{"compound": "AuCd", "space_group": "No. 221", "system": "fixed AuZn cell", "method": "r²SCAN", "DOS near EF (about ±0.2 eV) [states/eV per atom]": 0.208, "average band velocity magnitude at EF [10⁵ m/s]": 16.40, "modulus of rigidity (Hill average) [GPa]": 35.29, "E_VRH [GPa]": 101.5, "elastic modulus C11 [GPa]": 274.5, "elastic modulus C12 [GPa]": 274.1, "measured": "unstrained AuCd (bcc, Pm-3m): C12 82.9 GPa (single crystal, ordered); unstrained AuCd (bcc, ordered, Pm-3m): C11 90.3 GPa (single crystal)"}